First-principles data

Compound	Symmetry	Method	Result
ThAl4Si2 (111)	Cmmm	r2SCAN	surface energy per unit area 1.02 J/m^2
HfZrN2	R-3m	the Boltzmann equation for a metal (on r²SCAN's electron-phonon coupling, with PBEsol's spin-orbit correction)	electron λ_mfp (300 K, r2SCAN, any SOC correction applied) 4.3 nm; phonon-limited electrical resistivity at 300 K (r2SCAN, including any spin-orbit correction) 19.34 μΩ cm; electrical resistivity of a square nanowire 8 nm wide at 300 K (r2SCAN, with any SOC correction) 27.3 μΩ cm; Drude relaxation time at 300 K (r2SCAN, with any spin-orbit correction) 4.2 fs; resistivity anisotropy ρ_max/ρ_min 1.23; phonon contribution to the resistivity at T = 300 K along the best-conducting axis 18.14 μΩ cm